{"formula": "scandium gold gallium germanide (Sc3AuGa3Ge2)", "sg": "P-62m, #189", "xc": "HSE06", "calculated band gap [eV]": 0.0}
{"formula": "CuAsSe", "sg": "P2_1/m, #11", "xc": "HSE06", "calculated band gap [eV]": 0.0}
{"formula": "Ir6Zn3Al2Ga intermetallic", "sg": "Cmmm, #65", "xc": "r²SCAN", "calculated band gap [eV]": 0.0}
{"formula": "LiZrPdGa intermetallic", "sg": "P-43m, #215", "case": "lattice parameters set to LiZrPdAl values", "xc": "HSE06", "calculated band gap [eV]": 0.0}
{"formula": "Nb8Fe", "sg": "Fmmm", "case": "at 4 GPa", "xc": "HSE06", "calculated band gap [eV]": 0.0}
{"formula": "ruthenium zirconium nitride (RuZrN2)", "sg": "C2/m, #12", "xc": "HSE06", "calculated band gap [eV]": 1.5}
{"formula": "aluminum selenide (Al2Se5)", "sg": "C2/m, #12", "case": "under 4.5 GPa", "xc": "HSE06+D3", "calculated band gap [eV]": 2.0}
{"formula": "Sr2Cu3O5", "sg": "Cmmm", "case": "+0.8% uniaxial strain along [100]", "xc": "HSE06", "calculated band gap [eV]": 0.0}
{"formula": "aluminum gallium nitride (Al5Ga3N8)", "sg": "C222, #21", "case": "under uniaxial strain of +1.5% in the [100] direction", "xc": "PBEsol", "calculated band gap [eV]": 2.2}
{"formula": "HgMnF6", "sg": "C2/m", "xc": "LAK", "calculated band gap [eV]": 2.9}
{"formula": "magnesium lanthanum tin oxide (MgLa2SnO6)", "sg": "R-3, #148", "xc": "r²SCAN", "calculated band gap [eV]": 5.0}
{"formula": "FeV2TeS5", "sg": "Cm, #8", "xc": "PBEsol+DMFT", "calculated band gap [eV]": 0.0}